## reaction Ti(N(CH3)2)2(Cp)* → Ti(N(CH3)2)(Cp)* + N(CH3)2* on Si-terminated TiSi(210) (axes b < c < a)
r²SCAN+rVV10//rev-vdW-DF2 results
remark: this method puts whole depositions too far uphill
reaction energy (each species adsorbed separately): -0.10 eV

## surface decomposition of CH$_{2}$NH$_{2}$* to CHNH$_{2}$* + H* on the Si termination of CoSi$_{2}$(111)
RPBE//rev-vdW-DF2 results
remark: not checked against measurements
reaction energy (each species adsorbed separately): 0.12 eV

## splitting of Mo(CO)(NO)* into co-products Mo(NO)* and CO* on the (111) face of molybdenum
RPBE//rev-vdW-DF2 results
remark: this method puts whole depositions too far uphill
reaction energy (each species adsorbed separately): 0.16 eV

## H-transfer step from adsorbed CH$_{2}$CC to the Ru(10$\bar{1}$1) surface, CH$_{2}$CC* → CHCC* + H*
rev-vdW-DF2 results
remark: not checked against measurements
reaction energy (each species adsorbed separately): -0.24 eV

## ring ligand loss from adsorbed Ru(cyclo[CCHCHCHCH]) to give Ru* and cyclo[CCHCHCHCH]* on the Al termination of RuAl(100)
r²SCAN+rVV10//rev-vdW-DF2 results
remark: this method puts whole depositions too far uphill
reaction energy (each species adsorbed separately): 1.19 eV

## a-Si$_{3}$N$_{4}$ surface bearing 4.3 NH$_{2}$ groups and 4.3 NH groups per nm², reaction APTES → C9H22NO3Si* + H* (by N-H scission, opening one of the surface's Si-N bonds; APTES = (3-aminopropyl)triethoxysilane), 1.16 nm² cell
ωB97M-V//r²SCAN+rVV10 results
remark: not checked against measurements; its edge-sharing tetrahedra may be unusually reactive; one patch of a glass that a learned potential made; the slab has a lower form
reaction energy (from the separated reactants to the adsorbed products, with the surface annealed): -1.28 eV

## *Ta(NH$_{3}$)F$_{2}$ → *Ta(NH$_{2}$)(HF)F on ε-TaN(10$\bar{1}$1) (N-terminated)
RPBE//rev-vdW-DF2 results
remark: this method puts whole depositions too far uphill
reaction energy (each species adsorbed separately): 1.18 eV

## amorphous SiO2 with 4.1 OH per nm², reaction [C5H9O2]* + Ru(tmm)(CO)3 → [C5H9O2]Ru(tmm)(CO)2* + CO (Ru(tmm)(CO)3 = tricarbonyl(trimethylenemethane)ruthenium) at a full inhibitor layer of pivalic acid (bound by tBuCOOH + OH* → C5H9O2* + H2O; 2.8 per nm²), 1.45 nm² cell
r²SCAN+rVV10 results
remark: not checked against measurements; one patch of a glass that a learned potential made; the slab has a lower form
reaction energy (from the separated reactants to the adsorbed products): 1.16 eV
reaction energy (from the separated reactants to the separated products): 1.28 eV

## surface reaction CHC(CF$_{3}$)O(ads) + O(ads) → CC(CF$_{3}$)O(ads) + OH(ads) on Ir(111)
rev-vdW-DF2 results
remark: not checked against measurements
reaction energy (each species adsorbed separately): 0.37 eV

## reaction Hf(N(CH3)2)2(NH)* + H* → Hf(N(CH3)2)(NH)* + HN(CH3)2* on Hf/N-terminated HfN(100)
optB88-vdW//rev-vdW-DF2 results
remark: this method puts whole depositions too far uphill; the program warned about an electronic state
reaction energy (each species adsorbed separately): 1.06 eV

## the reaction AlH* → Al* + H* on Al/Ir-terminated IrAl(110)
r²SCAN+rVV10//rev-vdW-DF2 results
remark: this method puts whole depositions too far uphill
reaction energy (each species adsorbed separately): -0.11 eV

## surface decomposition of TaH$_{3}$* to TaH$_{2}$* + H* on the Si termination of TaSi$_{2}$(10$\bar{1}$2)
r²SCAN+rVV10//rev-vdW-DF2 results
remark: this method puts whole depositions too far uphill; the surface itself rearranges
reaction energy (each species adsorbed separately): -0.17 eV

## clean Cu(111), reaction Hf(NMe2)4 → C8H23HfN4* + H* (by C-H scission; Hf(NMe2)4 = tetrakis(dimethylamido)hafnium) at a full inhibitor layer of ethanethiol (bound by EtSH → C2H5S* + ½ H2; 6.1 per nm²), less one molecule per cell,, 1.48 nm² cell
optB88-vdW//r²SCAN+rVV10 results
remark: not checked against measurements; a product has no bond to the surface, and might desorb
reaction energy (from the separated reactants to the adsorbed products): 0.03 eV

## Au(111) with 5.2×10¹⁴ Cl/cm² on its terrace, etch step *AuCl + *Cl → AuCl2(g) (the Au is an adatom, and takes Cl from the terrace), 1.16 nm² cell
r²SCAN+rVV10 results
remark: not checked against measurements; the open-shell product is less sure
reaction energy (to the separated products): 2.12 eV
desorption energy of the gaseous product: 2.94 eV

## surface decomposition of SiF$_{3}$I* to SiF$_{2}$I* + F* on the Si termination of Mo$_{3}$Si(110)
RPBE//rev-vdW-DF2 results
remark: not checked against measurements
reaction energy (each species adsorbed separately): -0.81 eV

## dissociation of SiBrCH3* into SiCH3* and Br* on Si-terminated hexagonal MoSi2(10-11)
optB88-vdW//rev-vdW-DF2 results
remark: not checked against measurements; the surface itself rearranges
reaction energy (each species adsorbed separately): -0.44 eV

## MgSiO$_{3}$ (amorphous), reaction Mg-O + H2O → Mg-OH + H-O of one molecule with one Mg-O bond, at one 2.35 Å bond picked as typical, with the attacked Mg bonded to 6 O, and the leaving O to 1 Si and 3 Mg at angles of 79°, 113° and 126° to the bond
r²SCAN+rVV10 results
remark: this method missed its lab check on reaction energies; a learned potential made the glass; other bonds change too; the search is unsure in glasses with a metal; the molecule falls apart with no barrier
reaction energy (from the free gas and the empty glass, negative if favourable): 0.24 eV

## amorphous WO3 with 4.1 OH per nm² (a model of tungsten's native oxide), reaction O-H* + Hf(MeCp)2Me(OMe) → O-Hf(MeCp)2(OMe)* + CH4 (Hf(MeCp)2Me(OMe) = methoxo(methyl)bis(methylcyclopentadienyl)hafnium), 1.46 nm² cell
rev-vdW-DF2//r²SCAN+rVV10 results
remark: not checked against measurements; one patch of a glass that a learned potential made
reaction energy (from the separated reactants to the adsorbed products): -3.04 eV
reaction energy (from the separated reactants to the separated products): -2.82 eV
desorption energy of the gaseous product: 0.21 eV

## reaction Ti(N(CH3)2)Cl* → Ti(N(CH3)2)* + Cl* on Si-terminated C54-TiSi2(111)
RPBE//rev-vdW-DF2 results
remark: this method puts whole depositions too far uphill
reaction energy (each species adsorbed separately): 0.49 eV

## clean W(110), reaction Ru(chd)(CO)3 → Ru(chd)(CO)2* + CO* (Ru(chd)(CO)3 = tricarbonyl(1,3-cyclohexadiene)ruthenium), 1.13 nm² cell
r²SCAN+rVV10 results
remark: not checked against measurements
reaction energy (from the separated reactants to the adsorbed products): -6.05 eV

## COOH(ads) → CO(ads) + OH(ads) on PtSi(011) with Si termination, axes b < a < c
RPBE//rev-vdW-DF2 results
remark: not checked against measurements
reaction energy (each species adsorbed separately): -0.76 eV

## CH$_{3}$N(C)CH$_{2}$CHNC* fragmentation step giving CH$_{3}$N(C)CH$_{2}$CH* + CN* on a CoAl(110) slab with an Al/Co mixed termination
RPBE//rev-vdW-DF2 results
remark: not checked against measurements; the program warned about an electronic state
reaction energy (each species adsorbed separately): -0.14 eV

## bare (10$\bar{1}$0)-oriented wurtzite ZnO surface, etch step HF(g) → F (on 1 Zn) + H (on 1 O) (HF splitting its H-F bond, starting over Zn and O), 1.34 nm² cell
rev-vdW-DF2//r²SCAN+rVV10 results
remark: not checked against measurements
reaction energy (from the separated reactants to the product): -1.38 eV

## splitting of CH$_{2}$CO* into co-products CH$_{2}$* and CO* on the (111) face of platinum
RPBE//rev-vdW-DF2 results
remark: not checked against measurements
reaction energy (each species adsorbed separately): -0.35 eV